{"formula": "Si(100)-(2×1), with one Cl on each dimer atom", "case": "etch step Cl(g) → Cl (on its neighbour Si), with none of the surface's bonds parted (the first reaction of Cl• near the Si-Si back bond of (*Si)2(*SiCl)SiCl; doped with As; As in place of a subsurface Si, two bonds from the site), 1.18 nm² cell", "xc": "HSE06-D3(BJ)//r2SCAN+rVV10", "remark": "this method missed its lab check on barriers; a lower path may exist; another bond may react more easily; semilocal DFT tends to lower or remove radicals' barriers; the etchant has already bound at the start; the saddle may be that of another motion", "activation barrier (from the start of the path) [eV]": 0.02}
{"formula": "non-crystalline SiO2 with 4.1 F atoms per square nanometre", "case": "ligand transfer F* + AlH(CH3)2 → H* + AlF(CH3)2, which hands H to a top Si atom (originally bonded to 3 O and 1 F), 1.45 nm² cell", "xc": "rev-vdW-DF2//r2SCAN+rVV10", "remark": "r2SCAN+rVV10 missed its lab check on barriers; a higher saddle may lie on the way; one patch of a glass that a learned potential made; the surface is metastable, as it has a lower form", "activation barrier (from the adsorbed state) [eV]": 0.34, "transition-state energy (relative to the separated reactants) [eV]": -0.23, "reverse barrier (from the adsorbed products) [eV]": 0.50, "overall barrier (largest rise from any state to a later one, desorption included) [eV]": 0.34}
{"formula": "otherwise clean Ge(001)-2×1", "case": "reaction AsH* → As* + H* (decomposition of an adsorbed fragment; the group's H moves to a surface Ge atom that is three or more bonds from its site) bridging neighbouring atoms of two dimers in one row (Ge and Ge), 2.56 nm² cell", "xc": "r2SCAN+rVV10", "remark": "this method missed its lab check on barriers; a spin crossing wasn't calculated; its electronic state is in doubt; other bonds change too; the surface rearranged as it relaxed", "activation barrier [eV]": 1.13, "reverse barrier [eV]": 1.50}
{"formula": "β-Si3N4(0001) functionalized with 6.0 NH2 and 6.0 NH per square nanometer", "case": "reaction Si-N-H* + Ti(NMe2)4 → Si-N-Ti(NMe2)3* + HNMe2 (next cycle's ligand exchange; following N-H* + SiCl4 → N-SiCl3* + HCl and then N-SiCl3* + NH3 → N-SiCl2(NH2)* + HCl and then N-SiCl2(NH2)* + NH3 → N-SiCl(NH2)2* + HCl and then N-SiCl(NH2)2* + NH3 → N-Si(NH2)3* + HCl; the grafted Si is bonded to one NH of the surface), 1.50 nm² cell", "xc": "RPBE//r2SCAN+rVV10", "remark": "r2SCAN+rVV10 missed its lab check on barriers", "activation barrier (from the adsorbed state) [eV]": 1.10, "transition-state energy (relative to the separated reactants) [eV]": 1.61, "reverse barrier (from the adsorbed products) [eV]": 0.29}
{"formula": "H-covered Si0.5Ge0.5(100) surface (2×1, 1 H on each dimer atom)", "case": "etch step (*Ge)2(*GeH)SiH + HCl(g) → (*Ge)(*GeH)SiHCl + *GeH (HCl breaking the Si-Ge back bond), at the Si that starts bonded to H at 1.49, Ge at 2.38, Ge at 2.39 and Ge at 2.45 Å, whose 2.38 Å bond breaks, 1.22 nm² cell", "xc": "HSE06-D3(BJ)//r2SCAN+rVV10 with a ωB97M-V cluster correction", "remark": "r2SCAN+rVV10 missed its lab check on barriers; a lower path may exist; one random arrangement of the alloy", "activation barrier (from the adsorbed state) [eV]": 1.57, "transition-state energy (relative to the separated reactants) [eV]": 1.36, "reverse barrier [eV]": 1.41, "overall barrier (largest rise from any state to a later one) [eV]": 1.57}
{"formula": "(0001) surface of α-Al2O3, hydroxylated with 15.3 bridging OH per nm²", "case": "reaction O-H* + O-La(OH)2* → (O)2La(OH)* + H2O (condensation; following O-H* + LaCp3 → O-La(C5H5)2* + CpH and then O-La(C5H5)2* + H2O → O-La(C5H5)(OH)* + CpH and then O-La(C5H5)(OH)* + H2O → O-La(OH)2* + CpH; the grafted La is bonded to one O and two OH of the surface), 1.37 nm² cell", "xc": "RPBE//r2SCAN+rVV10", "remark": "not checked against measurements", "activation barrier [eV]": 0.65, "reverse barrier (from the adsorbed products) [eV]": 0.10, "overall barrier (largest rise from any state to a later one, desorption included) [eV]": 1.14}